{"compound": "Ta₄Al₅", "space_group": "No. 139", "method": "r2SCAN", "colour CIELAB (L*)": 74, "colour CIELAB (a*)": 3, "colour CIELAB (b*)": -2, "colour CIELAB (C*)": 3}
{"compound": "PdPtTe₃", "space_group": "No. 148", "method": "r2SCAN+rVV10", "permittivity at 633 nm (ε1)": -1.6, "permittivity at 633 nm (ε2)": 18}
{"compound": "Tl₃MnAl₂Te₆", "space_group": "No. 12", "method": "r2SCAN+rVV10", "sizes of spin moments (with spin-orbit coupling, Mn) [μB]": 4.28, "net spin moment (with spin-orbit coupling) [μB per formula unit]": 4.49}
{"compound": "KFeIO6", "space_group": "P312", "method": "r2SCAN", "quadrupole coupling size (O) [MHz]": 7.95, "highest NQR line (O) [MHz]": 2.32}
{"compound": "K2NaLaF6", "space_group": "P21/c", "method": "r2SCAN", "quadrupole coupling size (Na) [MHz]": 0.522, "highest NQR line (Na) [MHz]": 0.296, "field gradient Vzz (La) [×10²¹ V/m²]": 4.69, "field gradient's asymmetry (La)": 0.54, "quadrupole coupling size (La) [MHz]": 23.4, "highest NQR line (La) [MHz]": 4.86}
{"compound": "BaMgPdGe₂", "space_group": "No. 119", "method": "r2SCAN", "reflectance (450 nm) [%]": 47, "reflectance (550 nm) [%]": 44, "reflectance (633 nm) [%]": 43, "reflectance (650 nm) [%]": 42}
{"compound": "Sr₂Pd₃CuAl₄", "space_group": "No. 115", "method": "r2SCAN", "nearest neighbours (Cu–Al) [Å]": 2.50, "nearest neighbours (Pd–Al) [Å]": 2.50, "nearest neighbours (Sr–Pd) [Å]": 3.31}
{"compound": "Nb5Ru6Sb", "space_group": "Immm", "method": "r2SCAN", "interband ε2 (3 eV)": 31, "interband ε2 (5 eV)": 14}